Computed values

crystal	space group	theory	bulk modulus [GPa]
potassium arsenide (KAs2)	C2/m	r2SCAN+rVV10	27